DFT results

compound & case & method & remark & shortest bond from adsorbate Ru to surface Si [Å] & largest change in Ru-C bond length on adsorption [Å] & largest change in C-H bond length on adsorption [Å] \\
\hline
Ru(EtCp)2 adsorbed on bare Si0.5Ge0.5(100), with buckled dimers (p(2×2)) & coverage 0.82 per nm², intact & r²SCAN+rVV10 & partly dissociated, with a bond stretched by over 18%; one random arrangement of the alloy & 2.45 & 2.428 & 0.071 \\